Simulation summary

## CaF2 (space group Fm-3m), defect pair of interstitial hydrogen and interstitial hydrogen, charge 0, D3d symmetry, atom: the other of the defect's two H, with 1 H and 3 Ca as neighbours
DFT (r2SCAN) results
largest eigenvalue of the on-site force-constant matrix (all other atoms held fixed): 39.0 eV/Å²
on-site force constant along the intermediate principal axis (all other atoms fixed): 1.27 eV/Å²
smallest eigenvalue of the on-site force-constant matrix with all other atoms held fixed: 1.20 eV/Å²
harmonic ZPE(H) − ZPE(D): 64 meV

## 4H-SiC (space group P63mc), Sc on Si's site next to interstitial F, 4H polytype, charge +1, Cs symmetry, atom: the defect's F, with 1 C and 1 Sc as neighbours
DFT (r2SCAN) results
largest eigenvalue of the on-site force-constant matrix (all other atoms held fixed): 42.3 eV/Å²
on-site force constant along the intermediate principal axis (all other atoms fixed): 4.25 eV/Å²
smallest eigenvalue of the on-site force-constant matrix with all other atoms held fixed: 1.82 eV/Å²

## alpha-SnO (space group P4/nmm), defect pair of interstitial hydrogen and substitutional nitrogen on the oxygen site, charge 0, C1 but nearly Cs symmetry, atom: the defect's N, with 1 H and 3 Sn as neighbours
DFT (r2SCAN) results
largest eigenvalue of the on-site force-constant matrix (all other atoms held fixed): 43.2 eV/Å²
on-site force constant along the intermediate principal axis (all other atoms fixed): 13.7 eV/Å²
smallest eigenvalue of the on-site force-constant matrix with all other atoms held fixed: 12.5 eV/Å²

## 2H-MoS2 (space group P63/mmc), defect pair of substitutional oxygen on the sulfur site and substitutional niobium on the molybdenum site, 2H polytype, at the measured lattice, charge -1, Cs symmetry, atom: the defect's O, with 2 Mo and 1 Nb as neighbours
DFT (r2SCAN) results
largest eigenvalue of the on-site force-constant matrix (all other atoms held fixed): 15.7 eV/Å²
on-site force constant along the intermediate principal axis (all other atoms fixed): 12.9 eV/Å²
smallest eigenvalue of the on-site force-constant matrix with all other atoms held fixed: 12.7 eV/Å²

## cubic Y2O3 (space group Ia-3), Hf on Y's site next to interstitial H, charge 0, C1 symmetry, atom: the defect's H, with 4 Y and 6 O as neighbours
DFT (r2SCAN) results
largest eigenvalue of the on-site force-constant matrix (all other atoms held fixed): 4.97 eV/Å²
on-site force constant along the intermediate principal axis (all other atoms fixed): 4.45 eV/Å²
smallest eigenvalue of the on-site force-constant matrix with all other atoms held fixed: 3.12 eV/Å²
harmonic ZPE(H) − ZPE(D): 57 meV

## zinc-blende InP (space group F-43m), O on P's site next to Si on In's site, charge +2, Cs symmetry, atom: the defect's Si, with 1 O and 3 P as neighbours
DFT (r2SCAN) results
remark: the defect has a further local mode, which wasn't calculated
largest eigenvalue of the on-site force-constant matrix (all other atoms held fixed): 33.4 eV/Å²
on-site force constant along the intermediate principal axis (all other atoms fixed): 12.9 eV/Å²
smallest eigenvalue of the on-site force-constant matrix with all other atoms held fixed: 10.8 eV/Å²

## diamond cubic Si (space group Fd-3m), defect pair of interstitial carbon and tin on a lattice site, charge -1, Cs symmetry, atom: the defect's C, with 3 Si as neighbours
DFT (r2SCAN) results
remark: the defect has a further local mode, which wasn't calculated
largest eigenvalue of the on-site force-constant matrix (all other atoms held fixed): 39.4 eV/Å²
on-site force constant along the intermediate principal axis (all other atoms fixed): 25.2 eV/Å²
smallest eigenvalue of the on-site force-constant matrix with all other atoms held fixed: 1.94 eV/Å²

## zinc-blende GaAs (space group F-43m), C on As's site next to interstitial Li, charge 0, C3v symmetry, atom: the defect's Li, with 1 C, 3 As and 6 Ga as neighbours
DFT (r2SCAN) results
largest eigenvalue of the on-site force-constant matrix (all other atoms held fixed): 3.85 eV/Å²
on-site force constant along the intermediate principal axis (all other atoms fixed): 3.81 eV/Å²
smallest eigenvalue of the on-site force-constant matrix with all other atoms held fixed: 3.21 eV/Å²

## α-Al2O3 (space group R-3c), substitutional phosphorus on the oxygen site, charge +1, C1 symmetry, atom: the defect's P, with 1 O and 3 Al as neighbours
DFT (r2SCAN) results
largest eigenvalue of the on-site force-constant matrix (all other atoms held fixed): 41.0 eV/Å²
on-site force constant along the intermediate principal axis (all other atoms fixed): 27.5 eV/Å²
smallest eigenvalue of the on-site force-constant matrix with all other atoms held fixed: 14.0 eV/Å²

## w-AlN, defect pair of substitutional carbon on the nitrogen site and substitutional boron on the aluminum site, charge 0, C1 but nearly Cs symmetry, atom: the defect's C, with 1 B and 3 Al as neighbours
DFT (r2SCAN) results
largest eigenvalue of the on-site force-constant matrix (all other atoms held fixed): 22.5 eV/Å²
on-site force constant along the intermediate principal axis (all other atoms fixed): 16.2 eV/Å²
smallest eigenvalue of the on-site force-constant matrix with all other atoms held fixed: 11.0 eV/Å²

## InGaZnO4 (space group P2/m), substitutional lithium on the zinc site, Ga and Zn ordered in rows, charge -1, Cs symmetry, atom: the defect's Li, with 4 O as neighbours
DFT (r2SCAN) results
largest eigenvalue of the on-site force-constant matrix (all other atoms held fixed): 5.03 eV/Å²
on-site force constant along the intermediate principal axis (all other atoms fixed): 4.74 eV/Å²
smallest eigenvalue of the on-site force-constant matrix with all other atoms held fixed: 3.92 eV/Å²

## hexagonal GeO2, defect pair of interstitial hydrogen and a germanium monovacancy, charge 0, C1 symmetry, atom: the defect's O, with 1 O and 1 Ge as neighbours
DFT (r2SCAN) results
largest eigenvalue of the on-site force-constant matrix (all other atoms held fixed): 27.7 eV/Å²
on-site force constant along the intermediate principal axis (all other atoms fixed): 17.3 eV/Å²
smallest eigenvalue of the on-site force-constant matrix with all other atoms held fixed: 1.83 eV/Å²

## 2H-WSe2 (space group P63/mmc), N on Se's site, 2H polytype, at the measured lattice, charge 0, C3v symmetry, atom: the defect's N, with 3 W as neighbours
DFT (r2SCAN) results
largest eigenvalue of the on-site force-constant matrix (all other atoms held fixed): 17.0 eV/Å²
on-site force constant along the intermediate principal axis (all other atoms fixed): 16.9 eV/Å²
smallest eigenvalue of the on-site force-constant matrix with all other atoms held fixed: 16.6 eV/Å²

## wurtzite GaN (space group P63mc), Li on Ga's site next to Sn on Ga's site, charge -1, Cs symmetry, atom: the defect's Li, with 4 N as neighbours
DFT (r2SCAN) results
largest eigenvalue of the on-site force-constant matrix (all other atoms held fixed): 6.35 eV/Å²
on-site force constant along the intermediate principal axis (all other atoms fixed): 6.04 eV/Å²
smallest eigenvalue of the on-site force-constant matrix with all other atoms held fixed: 5.36 eV/Å²

## alpha-Ge, defect pair of boron on a lattice site and arsenic on a lattice site, at the measured lattice, charge 0, C3v symmetry, atom: the defect's B, with 3 Ge and 1 As as neighbours
DFT (r2SCAN) results
largest eigenvalue of the on-site force-constant matrix (all other atoms held fixed): 11.0 eV/Å²
on-site force constant along the intermediate principal axis (all other atoms fixed): 11.0 eV/Å²
smallest eigenvalue of the on-site force-constant matrix with all other atoms held fixed: 8.32 eV/Å²

## monoclinic ZrO2 (space group P21/c), Si on Zr's site next to interstitial O, charge +1, at a 3-fold site of O, C1 symmetry, atom: the defect's O, with 1 O, 1 Si and 1 Zr as neighbours
DFT (r2SCAN) results
largest eigenvalue of the on-site force-constant matrix (all other atoms held fixed): 35.9 eV/Å²
on-site force constant along the intermediate principal axis (all other atoms fixed): 14.5 eV/Å²
smallest eigenvalue of the on-site force-constant matrix with all other atoms held fixed: 4.23 eV/Å²

## wurtzite BeO (space group P63mc), interstitial H next to interstitial H, charge 0, C3v symmetry, atom: one of the defect's two H, with 1 H and 3 Be as neighbours
DFT (r2SCAN) results
largest eigenvalue of the on-site force-constant matrix (all other atoms held fixed): 44.7 eV/Å²
on-site force constant along the intermediate principal axis (all other atoms fixed): 7.10 eV/Å²
smallest eigenvalue of the on-site force-constant matrix with all other atoms held fixed: 7.08 eV/Å²
harmonic ZPE(H) − ZPE(D): 100 meV